First-principles data

GdNiBC (P4/nmm) by DFT (r2SCAN) → mass density 8.05 g cm⁻³, energy relative to competing phases -17 meV per atom, cohesive energy of the solid 6.14 eV/atom, N(EF) 0.19 per eV per atom